Crystal & Symmetry & Case & Functional & Result \\
\hline
Ba$_{3}$P$_{4}$ & Fdd2, orthorhombic & - & r2SCAN+rVV10 & formation energy -1.19 eV per atom \\
Cs$_{2}$LiAsO$_{4}$ & Cmc2$_{1}$, orthorhombic & - & r2SCAN+rVV10 & density 4.68 g/cm³; energy above competing phases -12 meV/atom; cohesive energy 4.20 eV/atom \\
Zr2Te4O11Cl2 & P-1 & - & r2SCAN+rVV10 & lowest optical vibration at Γ 44 cm⁻¹; highest vibration at Γ, with the longitudinal shift 947 cm⁻¹; least principal static permittivity 11.66 \\
Tl$_{2}$AcAgTe$_{3}$ & R3m, rhombohedral & - & r2SCAN+rVV10 & volume 35.4 Å³ per atom \\
RuB & P-6m2 & - & r2SCAN & resistivity at 300 K of a square wire 8 nm wide in r2SCAN 11.1 μΩ cm \\
NiAl2 & Fm-3m & - & PBEsol & resistivity at 300 K of a square wire 8 nm wide 13.5 μΩ cm; product of density and phonon-limited resistivity at 300 K 21.5 μΩ cm g/cm³ \\
Y$_{3}$AlBr$_{3}$ & Pm$\bar{3}$m, cubic & element: Y & PBEsol, harmonic & root-mean-square displacement of Y along one axis at 298 K by PBEsol 0.092 Å \\
LuSn$_{3}$ & Pm$\bar{3}$m, cubic & - & r2SCAN & net magnetic moment 0.00 μB per atom \\
Cs$_{4}$CdP$_{2}$ & R$\bar{3}$m, rhombohedral & - & r2SCAN+rVV10 & density 3.79 g/cm³; energy above competing phases -62 meV/atom; cohesive energy 2.12 eV/atom \\
Zr4RhP & P4/mcc & - & r2SCAN & net magnetic moment 0.00 μB per atom \\
KTh$_{2}$Nb$_{3}$O$_{12}$ & C2/c, monoclinic & - & r2SCAN & volume 13.9 Å³ per atom \\
ScNi$_{2}$Si$_{3}$ & I4/mmm, tetragonal & - & r2SCAN & mean absorption of a small sphere in water from 700 to 1350 nm 6.7 μm² per μm³; mean absorption of a small sphere in water from 400 to 700 nm 13.2 μm² per μm³ \\